Simulation summary

Au2 Mg3 in R-3m; PBEsol; computed VBM–CBM gap 0.0 eV
Al4PAs2Sb in P-42m, +2.4% uniaxial strain along [110]; DSH; computed VBM–CBM gap 1.2 eV
ZnIn2SiO6 in R-3; PBEsol (remark: doubtful); mh* (harmonic average over directions) 1.440 m0
As1 Bi1 Mg2 P2 in P1; PET-OMat-S (machine-learned potential); θD from the mean sound velocity 224.5 K
Mo1 Pd1 Ti2 in Fm-3m; EAM (force field); cell volume per atom 17 A^3/atom
LaCuAs2 in R-3m, on the lattice of LaIrAs2; r2SCAN; computed VBM–CBM gap 0.0 eV
Al2 C1 O1 in P-4m2, -1% biaxial strain in the (001) plane; PBEsol; strain energy per atom 1.561 meV/atom; average in-plane stress (tensile positive) -2.208 GPa
SrCl4 in P-1; r2SCAN+D3(BJ)-ATM (remark: without LO-TO splitting); maximum zone-center phonon frequency (no LO-TO splitting) 379 cm^-1